Calculated properties

Calculations on an ordered monolayer of the thiol C2H6S (R-SH → RS* + ½ H2, R = ethyl) on clean Cu(111) (4.55 molecules per nm², 1 per cell) with BEEF-vdW on rev-vdW-DF2 geometries (remark: not checked against measurements) yield a work function of the uncoated surface of 4.98 eV.
Calculations on an ordered monolayer of the alkyne C8H6 (R-C≡CH → RCC* + ½ H2, R = phenyl) on bare Ru(0001) (3.17 molecules per nm², 1 per cell) with optB88-vdW on rev-vdW-DF2 geometries (remark: not checked against measurements; noisy by about 0.05 eV) yield a work function of the uncoated surface of 5.32 eV.
With optB88-vdW on rev-vdW-DF2 geometries, we obtain for an ordered monolayer of the amine C12H27N (R-NH2 → RNH2*, R = dodecyl) on clean Mo(110) (4.09 molecules per nm², 2 per cell) (remark: not checked against measurements; noisy by about 0.05 eV) a work function of the uncoated surface of 4.85 eV.
Calculations on an ordered monolayer of the carboxylic acid C12H24O2 (R-COOH → RCOO* + ½ H2, R = undecyl) on bare W(110) (3.54 molecules per nm², 1 per cell) with optB88-vdW on rev-vdW-DF2 geometries (remark: not checked against measurements; noisy by about 0.05 eV) yield a work function of the uncoated surface of 5.06 eV.
With BEEF-vdW on rev-vdW-DF2 geometries, we obtain for an ordered monolayer of the thiol C2H6S (R-SH → RS* + ½ H2, R = ethyl) on bare Ag(111) (3.97 molecules per nm², 2 per cell) (remark: not checked against measurements) a work function of the uncoated surface of 4.67 eV.
With rev-vdW-DF2, we obtain for an ordered monolayer of the thiol C2H6S (R-SH → RS* + ½ H2, R = ethyl) on clean Au(111) (4.58 molecules per nm², 1 per cell) (remark: not checked against measurements; without the herringbone reconstruction) a work function of the uncoated surface of 5.44 eV.
With optB88-vdW on rev-vdW-DF2 geometries, we obtain for an ordered monolayer of the thiol C18H38S (R-SH → RS* + ½ H2, R = octadecyl) on clean Ir(111) (4.49 molecules per nm², 2 per cell) (remark: not checked against measurements; noisy by about 0.05 eV) a work function of the uncoated surface of 5.77 eV.
With optB88-vdW on rev-vdW-DF2 geometries, we obtain for an ordered monolayer of the phosphonic acid C4H11O3P (R-PO(OH)2 → RPO3H* + ½ H2, R = butyl) on bare Ta(110) (3.72 molecules per nm², 2 per cell) (remark: not checked against measurements; noisy by about 0.05 eV) a work function of the uncoated surface of 4.98 eV.